Compound & Space group & Case & Method & Cleavage energy [J/m2] \\
\hline
TiHfSe$_4$ & C2/m, #12 & sheet, number of layers: 1 & PBE+D3(BJ) & 0.48 \\